DFT results

Q: What does DFT-r2SCAN give for rhombohedral TiCoGe₂Si₂ [R3m]?
A: The resistivity from phonons at 300 K (in the basal plane) is 25.83 μΩ cm, the resistivity from phonons at 300 K (along c) is 21.29 μΩ cm, the electron-phonon coupling constant λ is 0.303 and the electrons' mean free path at 300 K is 8.023 nm.

Q: What does DFT-r2SCAN give for ZrWAg [P4/nmm] (remark: doubtful)?
A: The resistivity from phonons at 300 K (in the basal plane) is 21.93 μΩ cm, the resistivity from phonons at 300 K (along c) is 31.87 μΩ cm, the electron-phonon coupling constant λ is 0.409 and the electrons' mean free path at 300 K is 6.896 nm.

Q: What does DFT-r2SCAN give for tetragonal YPdAuAg [I-4m2]?
A: The resistivity from phonons at 300 K (in the basal plane) is 15.95 μΩ cm, the resistivity from phonons at 300 K (along c) is 20.48 μΩ cm, the electron-phonon coupling constant λ is 0.342 and the electrons' mean free path at 300 K is 10.79 nm.

Q: What does DFT-PBEsol give for tetragonal Ca₂LaLu [P4mm] (remark: doubtful)?
A: The resistivity from phonons at 300 K (in the basal plane) is 109.4 μΩ cm, the resistivity from phonons at 300 K (along c) is 100.8 μΩ cm, the electron-phonon coupling constant λ is 0.395 and the electrons' mean free path at 300 K is 3.175 nm.

When CdAg (Pm-3m) is measured, the resistivity is 6.6 μΩ cm (298 K).
Task: estimate the DFT-r2SCAN result for rhombohedral CdAg [R-3m].
Answer: resistivity from phonons at 300 K (in the basal plane) 4.316 μΩ cm, resistivity from phonons at 300 K (along c) 4.187 μΩ cm, electron-phonon coupling constant λ 0.295 and electrons' mean free path at 300 K 22.82 nm

Task: estimate the DFT-r2SCAN result for tetragonal CaTaIr₂Al [I-4m2].
Answer: resistivity from phonons at 300 K (in the basal plane) 47.27 μΩ cm, resistivity from phonons at 300 K (along c) 38.03 μΩ cm, electron-phonon coupling constant λ 0.502 and electrons' mean free path at 300 K 3.673 nm

Task: estimate the DFT-r2SCAN result for trigonal TaTi₃C₂N₂ [P3m1].
Answer: resistivity from phonons at 300 K (in the basal plane) 32.28 μΩ cm, resistivity from phonons at 300 K (along c) 25.51 μΩ cm, electron-phonon coupling constant λ 0.420 and electrons' mean free path at 300 K 5.782 nm

Task: estimate the DFT-r2SCAN result for CuAl5 [I4/mcm].
Answer: resistivity from phonons at 300 K (in the basal plane) 12.62 μΩ cm, resistivity from phonons at 300 K (along c) 9.947 μΩ cm, electron-phonon coupling constant λ 0.451 and electrons' mean free path at 300 K 10.35 nm

Q: What does DFT-r2SCAN give for SrCuSn3 [I4mm]?
A: The resistivity from phonons at 300 K (in the basal plane) is 14.24 μΩ cm, the resistivity from phonons at 300 K (along c) is 91.82 μΩ cm, the electron-phonon coupling constant λ is 0.441 and the electrons' mean free path at 300 K is 10.35 nm.

Q: What does DFT-r2SCAN give for tetragonal CdTiTa [P4/nmm]?
A: The resistivity from phonons at 300 K (in the basal plane) is 23.61 μΩ cm, the resistivity from phonons at 300 K (along c) is 93.09 μΩ cm, the electron-phonon coupling constant λ is 0.392 and the electrons' mean free path at 300 K is 6.309 nm.

Q: What does DFT-r2SCAN give for hexagonal HfVCN [P-6m2] (remark: doubtful)?
A: The resistivity from phonons at 300 K (in the basal plane) is 50.69 μΩ cm, the resistivity from phonons at 300 K (along c) is 57.69 μΩ cm, the electron-phonon coupling constant λ is 0.163 and the electrons' mean free path at 300 K is 11.06 nm.

Q: What does DFT-r2SCAN give for YHfNi4Ga2 [P-6m2]?
A: The resistivity from phonons at 300 K (in the basal plane) is 18.12 μΩ cm, the resistivity from phonons at 300 K (along c) is 55.69 μΩ cm, the electron-phonon coupling constant λ is 0.398 and the electrons' mean free path at 300 K is 5.449 nm.

Q: What does DFT-r2SCAN give for tetragonal BaAuZn₂Si [I4mm]?
A: The resistivity from phonons at 300 K (in the basal plane) is 23.59 μΩ cm, the resistivity from phonons at 300 K (along c) is 18.03 μΩ cm, the electron-phonon coupling constant λ is 0.480 and the electrons' mean free path at 300 K is 7.739 nm.

Q: What does DFT-r2SCAN give for LaB2C2 [I4/mcm]?
A: The resistivity from phonons at 300 K (in the basal plane) is 11.83 μΩ cm, the resistivity from phonons at 300 K (along c) is 21.87 μΩ cm, the electron-phonon coupling constant λ is 0.323 and the electrons' mean free path at 300 K is 13.73 nm.

Experimentally, unstrained Ti3C2Ge (312 MAX phase, P63/mmc) has a resistivity of 28 μΩ cm (300 K). Experimentally, unstrained Ti3C2Ge (P63/mmc) has a resistivity of 28.6 μΩ cm (ceramic).
Q: What does DFT-r2SCAN give for 312 MAX phase Ti₃C₂Ge (biaxially strained by +1.6% in the (0001) plane, cell otherwise fixed)?
A: The resistivity from phonons at 300 K (in the basal plane) is 17.21 μΩ cm, the resistivity from phonons at 300 K (along c) is 23.93 μΩ cm, the electron-phonon coupling constant λ is 0.289 and the electrons' mean free path at 300 K is 8.872 nm.

Task: estimate the DFT-PBEsol result for tetragonal WTiSi₂ [P4mm] (using the WMoSi₂ cell parameters).
Answer: resistivity from phonons at 300 K (in the basal plane) 12.57 μΩ cm, resistivity from phonons at 300 K (along c) 40.92 μΩ cm, electron-phonon coupling constant λ 0.375 and electrons' mean free path at 300 K 6.802 nm

Q: What does DFT-r2SCAN give for Zr4GaSnC2 [P-6m2]?
A: The resistivity from phonons at 300 K (in the basal plane) is 17.27 μΩ cm, the resistivity from phonons at 300 K (along c) is 41.67 μΩ cm, the electron-phonon coupling constant λ is 0.317 and the electrons' mean free path at 300 K is 10.78 nm.

Q: What does DFT-r2SCAN give for Mo4InC2As [P-6m2] (remark: doubtful)?
A: The resistivity from phonons at 300 K (in the basal plane) is 53.97 μΩ cm, the resistivity from phonons at 300 K (along c) is 221.0 μΩ cm, the electron-phonon coupling constant λ is 1.213 and the electrons' mean free path at 300 K is 1.639 nm.

Task: estimate the DFT-r2SCAN result for hexagonal CaPdP [P6₃/mmc].
Answer: resistivity from phonons at 300 K (in the basal plane) 20.95 μΩ cm, electron-phonon coupling constant λ 0.645 and electrons' mean free path at 300 K 4.691 nm

Q: What does DFT-PBEsol give for BaMg2Si2 [I4/mmm]?
A: The resistivity from phonons at 300 K (in the basal plane) is 44.25 μΩ cm, the resistivity from phonons at 300 K (along c) is 45.08 μΩ cm, the electron-phonon coupling constant λ is 0.238 and the electrons' mean free path at 300 K is 9.558 nm.

Task: estimate the DFT-r2SCAN result for hexagonal AuRh₃ [P-6m2] (using the IrRh₃ cell parameters).
Answer: resistivity from phonons at 300 K (in the basal plane) 18.01 μΩ cm, resistivity from phonons at 300 K (along c) 19.54 μΩ cm, electron-phonon coupling constant λ 0.671 and electrons' mean free path at 300 K 3.197 nm

Task: estimate the DFT-r2SCAN result for NiRh2Ga3 [P4/mmm].
Answer: resistivity from phonons at 300 K (in the basal plane) 22.36 μΩ cm, resistivity from phonons at 300 K (along c) 29.64 μΩ cm, electron-phonon coupling constant λ 0.529 and electrons' mean free path at 300 K 8.529 nm

Q: What does DFT-r2SCAN give for rhombohedral LaYSiSe [R3m] (remark: doubtful)?
A: The resistivity from phonons at 300 K (in the basal plane) is 56.04 μΩ cm, the resistivity from phonons at 300 K (along c) is 71.95 μΩ cm, the electron-phonon coupling constant λ is 0.129 and the electrons' mean free path at 300 K is 15.00 nm.

Q: What does DFT-PBEsol give for Ru3Ni3Ge2Si [P-62m] (remark: doubtful)?
A: The resistivity from phonons at 300 K (in the basal plane) is 84.55 μΩ cm, the resistivity from phonons at 300 K (along c) is 72.28 μΩ cm, the electron-phonon coupling constant λ is 0.235 and the electrons' mean free path at 300 K is 3.776 nm.